compound; system; theory; remark; apparent activation energy relative to the gas-phase reactant [eV]
dissociation of adsorbed N₂H₄ to adsorbed NH₂NH and H on Ru(10-15) with 1.8 preadsorbed acetylacetonate ligands per nm²; 1.69 nm² cell, acac: acetylacetonate; RPBE//rev-vdW-DF2; any barrier to entering the layer is left out; -0.19
the reaction Mo(CH2CHCH2)Cp(CO)2* → MoCp(CO)2* + CH2CHCH2* on Mo(321); -; RPBE//rev-vdW-DF2; DFT didn't follow the whole path; -1.65